Q: What does MACE-MPA-0 (machine-learned potential) give for CaIrFeP₂ (I4̄m2)?
A: The lowest zone-center optical phonon frequency (negative if imaginary) is 134.2 cm^-1.

Task: estimate the HSE06 result for Ti₂WMoC₄ (C2/m).
Answer: DOS within ~0.2 eV of EF 0.240 states/eV per atom

Task: estimate the rVV10 result for CuOBr (Pna2₁).
Answer: enthalpy of formation -0.51 eV per atom

Task: estimate the HSE06 result for La₂Pt₄GaAl₃ (P4̄m2).
Answer: lowest zone-center optical phonon frequency (negative if imaginary) 56.92 cm^-1

Task: estimate the LDA result for YSc2InN (P4/mmm).
Answer: DOS within ~0.2 eV of EF 0.474 states/eV per atom

Q: What does HSE06 give for LaCuS2 (P63/mmc)?
A: The calculated direct band gap is 3.549 eV and the median energy of optical transitions is 6.909 eV.

Task: estimate the MACE-MPA-0 (machine-learned potential) result for NdMgPO (R-3m).
Answer: volume per atom 18.8 Å³/atom

Q: What does PBEsol give for Rh₃Mg₂In (P4/mmm)?
A: The enthalpy of formation is -0.44 eV per atom.